Computed values

NH2NH adsorbed on Ir(111) precovered with 2.5 Me-amd per nm², 1.61 nm² cell, Me-amd: N,N'-dimethylacetamidinate
functional: optB88-vdW//rev-vdW-DF2
remark: the same calculation in rev-vdW-DF2 missed its lab check on clean surfaces
ΔE_form (ref. NH3(g) and H2(g)): 0.94 eV

O-precovered Ru(0001) (9.8 O per nm²) with adsorbed HCOO, cell cross-section 1.02 nm^2
functional: RPBE//rev-vdW-DF2
remark: the same calculation in rev-vdW-DF2 missed its lab check on clean surfaces
energy of formation from H2O(g), CH4(g) and H2(g): 1.93 eV
weakening of adsorption relative to the clean surface (positive if weaker): 0.37 eV

PH on the (100) surface of rhodium
functional: rev-vdW-DF2
remark: this method missed its lab check
ΔE_form (ref. PH3(g) and H2(g)): -3.09 eV